Computed values

Hf3SnO8 in P2/c, #13 | DFT-r2SCAN | net magnetic moment: 0.00 μB/atom
ScTiAsP in P4/nmm, #129 | r2SCAN+rVV10 | volume: 17.8 Å³/atom
NiAl2GeO6 in R3, #146 | PBE0 (remark: the magnetic order is undecided) | largest atomic moment: 1.70 μB | magnetisation: 0.00 T | lead of parallel spins over the best other order: 0.0 meV per magnetic atom
Ti2Mo3N6 in P63/mcm, #193, (10-12) slab | DFT-r2SCAN | work function: 4.05 eV
YCu6O8 in Fm-3m | DFT-r2SCAN | formation energy: -1.25 eV/atom
CuMg2AlSe4 in Pmn21, #31, (1 1 0) slab, against: water | r2SCAN+rVV10 | semilocal ionisation energy: 5.51 eV | semilocal electron affinity: 3.48 eV
Sc6WN8 in R-3m | DFT-r2SCAN | net magnetic moment: 0.00 μB/atom
Pt3InSn5 in C2/c, (100) surface | DFT-r2SCAN | work function: 4.64 eV
Y2Sc2O4(OH)2Se in Cmmm, #65 | G0W0 with spin-orbit coupling | computed band gap: 3.20 eV
Ta2NiRhB2 in Pmn21, #31 | DFT-r2SCAN | shear modulus: 155 GPa | Young's modulus: 395 GPa
Ba7CuNb16O48 in Pm, #6 | r2SCANh | density: 5.53 g/cm³ | energy above competing phases: 19 meV/atom
NaPd7CdTlB2 in Pmma, #51, (0 0 1) slab, slab: large | the study of adsorption in BEEF-vdW (on RPBE's structures) | spread of the adsorption energy of H over BEEF-vdW's ensemble: 0.13 eV | spread of the adsorption energy of CO over BEEF-vdW's ensemble: 0.17 eV | spread of the adsorption energy of H less that of CO over BEEF-vdW's ensemble: 0.17 eV
BaSnAs2 in I-42d, #122 | r2SCAN+rVV10 | volume: 31.1 Å³/atom
BeGaB3O7 in C2221 | DFT-HSE06 | net magnetic moment: 0.00 μB/atom
ThMn7Pt24 in Amm2, #38 | DFT-r2SCAN | density: 17.70 g/cm³ | energy above competing phases: 106 meV/atom | cohesive energy: 5.64 eV/atom | states at Fermi level: 0.74 per eV per atom
ZrPtGe in P-6m2, #187, (11-22) slab | DFT-r2SCAN | surface energy: 1.05 J/m2